Simulation summary

OH-terminated α-cristobalite SiO2(101) bearing 4.9 single Si–OH groups per square nanometer, C atom (in C4H13HfN2O; bonded to 3 H and N; C-N 1.45 Å) of the adsorbed product of the step O-Hf(C5H5)(NMe2)2* + H2O → O-Hf(NMe2)2(OH)* + CpH (earlier: HfCp(NMe2)3 binds at O-H and loses NMe2 as HNMe2), at a coverage of 0.61/nm² / HSE06 ΔSCF on r2SCAN+rVV10 geometries (remark: its lab check passed, but had no case like this; the product may have lower forms) / BE(C 1s) relative to E_vac of the surface prior to adsorption (single-line experimental calibration): 291.54 eV